First-principles data

Gd$_{3}$Pb$_{7}$ (Cmmm) was studied in r²SCAN, where its bulk modulus equals 54 GPa. Ag$_{2}$TiN$_{2}$ (P-3m1) was studied in HSE, where its bulk modulus equals 150 GPa.